Computed values

amorphous InGaZnO$_{4}$ generated with a cooling rate of 270 K/ps, O atom (neighbours Zn at 1.88 Å (which has 4 O), Zn at 1.92 Å (4 O), Zn at 1.98 Å (4 O), Zn at 2.14 Å (5 O); 3.51 Å from the defect) at an O vacancy (charge 0; the missing O was bonded to 1 In, 1 Ga and 2 Zn; nearest metals Zn at 1.7 Å, Zn at 1.7 Å, Ga at 1.7 Å, In at 2.4 Å and In at 3.4 Å), broadened by 1 eV, energy scale aligned to the experimental peak of ZnO | LAK with a full core hole on r²SCAN geometries (remark: such values missed their lab check; a learned potential made the glass; includes a lasting rearrangement of the glass) | O K-edge absorption onset at a cross section of 0.25 Mb 531.87 eV | center of gravity of the O K-edge absorption from 528 to 548 eV 538.59 eV | O K-edge XANES peak energy (peak 1 of 3) 534.2 eV | energy of the 2nd of 3 maxima in the oxygen K-edge X-ray absorption spectrum 537.6 eV | position of the 3rd of 3 oxygen K-edge X-ray absorption peaks 540.8 eV